a-InGaZnO₄ obtained at a quenching rate of 270 K ps⁻¹, O atom (bonded to 1 In, 1 Ga and 2 Zn at 1.86 to 2.26 Å), defect-free, melt-quenched sample 8
functional: DFT (r2SCAN)
remark: such values missed their lab check; a learned potential made the glass
¹⁷O QCC (C_Q): 1.81 MHz
asymmetry parameter η of the electric field gradient tensor: 0.49